Calculated properties

Crystal & Space group & System & Theory & Remark & Result \\
\hline
Hf4InN3 & P63/mmc & P substituting for N (site 2 of 2), 1 in 18 & HSE12s & - & density of states within about 0.4 eV of the Fermi level 0.205 states/eV per atom \\
trigonal Ti$_{3}$VAl$_{2}$N$_{2}$ & P3m1, No. 156 & (11$\bar{2}$0) surface plane, film 4.4 angstroms in thickness & DFT-LDA & - & density of states within about 0.2 eV of the Fermi level 0.592 states/eV per atom \\
orthorhombic YSO & Cmce, No. 64 & (110) surface plane, film 7.7 angstroms in thickness & DFT-LDA & doubtful: it includes the strain energy of another functional's geometry & surface energy 1.40 J/m2 \\
orthorhombic Cd$_{2}$HgS$_{2}$Se & Imm2, No. 44 & (010) surface plane, film 6.3 angstroms in thickness & r2SCAN meta-GGA & - & surface energy 0.38 J/m2 \\